low-density amorphous InGaZnO4 (5.24 g/cm³), H atom (neighbours In at 1.79 Å (which has 4 O), In at 2.14 Å (5 O); nearest O at 2.62 and 2.77 Å) at an O vacancy holding two H (charge +1; as two H on metals; the missing O was bonded to 2 In and 2 Zn; nearest metals In at 2.0 Å, In at 2.2 Å, Zn at 2.2 Å, Zn at 2.3 Å and Ga at 3.4 Å) by LAK on r2SCAN geometries (remark: a learned potential made the glass; this form is never the stable one in HSE06) → ¹H isotropic hyperfine parameter a 0.6 MHz, smallest-magnitude eigenvalue of the ¹H hyperfine matrix -0.3 MHz, intermediate-magnitude principal value of the ¹H hyperfine tensor -1.2 MHz, largest-magnitude eigenvalue of the ¹H hyperfine matrix 3.3 MHz
amorphous In-Ga-Zn oxide (In:Ga:Zn = 1:3:2), H atom (neighbours Zn at 1.64 Å (which has 3 O), Ga at 1.80 Å (4 O); nearest O at 2.51 and 2.56 Å) at an O vacancy holding one H (charge 0; as H on metal; the missing O was bonded to 1 In, 1 Ga and 2 Zn; nearest metals Ga at 1.6 Å, Zn at 1.9 Å, In at 2.6 Å, Zn at 2.6 Å and Zn at 3.6 Å) by r2SCAN (remark: not checked against measurements; a learned potential made the glass; it may ionize in a larger cell; this form is never the stable one in HSE06) → ¹H isotropic hyperfine parameter a 8.4 MHz, smallest-magnitude eigenvalue of the ¹H hyperfine matrix 7.1 MHz, intermediate-magnitude principal value of the ¹H hyperfine tensor 7.7 MHz, largest-magnitude eigenvalue of the ¹H hyperfine matrix 10.4 MHz
amorphous In-Ga-Zn oxide (In:Ga:Zn = 2:1:1), H atom (neighbours In at 1.81 Å (which has 5 O), In at 2.11 Å (4 O); nearest O at 2.63 and 2.69 Å) at an O vacancy holding one H (charge 0; as H on metal; the missing O was bonded to 3 In and 1 Ga; nearest metals In at 1.8 Å, In at 2.4 Å, Ga at 2.5 Å, In at 3.5 Å and In at 3.6 Å) by r2SCAN (remark: not checked against measurements; a learned potential made the glass; this form is never the stable one in HSE06) → ¹H isotropic hyperfine parameter a 17.5 MHz, smallest-magnitude eigenvalue of the ¹H hyperfine matrix 16.4 MHz, intermediate-magnitude principal value of the ¹H hyperfine tensor 16.9 MHz, largest-magnitude eigenvalue of the ¹H hyperfine matrix 19.4 MHz
amorphous In-Zn mixed oxide with a molar In-to-Zn ratio of 1:2, H atom (neighbours Zn at 1.76 Å (which has 4 O), Zn at 1.77 Å (5 O); nearest O at 2.29 and 2.39 Å) with the most spin in its sphere at an O vacancy holding two H (charge +1; as two H on metals; the missing O was bonded to 2 In and 2 Zn; nearest metals Zn at 1.9 Å, In at 2.1 Å, In at 2.3 Å, Zn at 3.0 Å and Zn at 3.4 Å) by r2SCAN (remark: a learned potential made the glass; this form is never the stable one in HSE06) → ¹H isotropic hyperfine parameter a 767 MHz, smallest-magnitude eigenvalue of the ¹H hyperfine matrix 765 MHz, intermediate-magnitude principal value of the ¹H hyperfine tensor 767 MHz, largest-magnitude eigenvalue of the ¹H hyperfine matrix 769 MHz
amorphous Ga-Zn mixed oxide with a molar Ga-to-Zn ratio of 5:1, H that isn't a hydroxyl's at an O vacancy holding one H (charge 0; with one electron trapped on metals) by HSE06 on r2SCAN geometries (remark: not checked against measurements; a learned potential made the glass; such forms are almost never the stable ones; some sites may ionize in a larger cell; some sites aren't minima in HSE06) → mean value of the isotropic ¹H hyperfine parameter over 21 sites 87 MHz, minimum isotropic ¹H hyperfine coupling constant over 21 sites -1 MHz, maximum isotropic ¹H hyperfine coupling constant over 21 sites 258 MHz, SD (1σ) of ¹H a_iso over 21 sites 75 MHz, isotropic ¹H hyperfine coupling (mean over the 3 sites where it's bonded to 1 Ga) 36 MHz, isotropic ¹H hyperfine coupling (mean over the 13 sites where it's bonded to 2 Ga) 99 MHz
amorphous Ga2O3, H atom (neighbours Ga at 1.69 Å (which has 4 O), Ga at 1.69 Å (3 O); nearest O at 2.52 and 2.60 Å) at an O vacancy holding one H (charge 0; as H on metal; the missing O was bonded to 3 Ga; nearest metals Ga at 1.7 Å, Ga at 2.0 Å, Ga at 2.2 Å, Ga at 3.0 Å and Ga at 3.4 Å) by LAK on r2SCAN geometries (remark: not checked against measurements; a learned potential made the glass; this form is never the stable one in HSE06) → ¹H isotropic hyperfine parameter a 104 MHz, smallest-magnitude eigenvalue of the ¹H hyperfine matrix 92.0 MHz, intermediate-magnitude principal value of the ¹H hyperfine tensor 93.0 MHz, largest-magnitude eigenvalue of the ¹H hyperfine matrix 126 MHz
amorphous InGaZnO_x (In/Ga/Zn molar ratio 1/3/6), H atom (neighbours Ga at 1.59 Å (which has 3 O), Zn at 1.72 Å (4 O); nearest O at 2.29 and 2.48 Å) at an O vacancy holding one H (charge 0; as H on metal; the missing O was bonded to 1 Ga and 3 Zn; nearest metals Zn at 1.6 Å, Zn at 1.7 Å, Zn at 1.8 Å, Zn at 3.5 Å and Zn at 3.5 Å) by HSE06 on r2SCAN geometries (remark: not checked against measurements; a learned potential made the glass; this form is never the stable one in HSE06) → ¹H isotropic hyperfine parameter a 13.2 MHz, smallest-magnitude eigenvalue of the ¹H hyperfine matrix 11.8 MHz, intermediate-magnitude principal value of the ¹H hyperfine tensor 12.0 MHz, largest-magnitude eigenvalue of the ¹H hyperfine matrix 15.9 MHz